Simulation summary

Calculations on Li3Y2GaN4 in P-3m1, no. 164 with DFT (r2SCAN) yield a magnetic moment per atom of 0.0 μ_B/atom.

Calculations on the chalcopyrite BeCN2(102) surface with r2SCAN+rVV10 yield a specific surface energy of 2.3 J/m².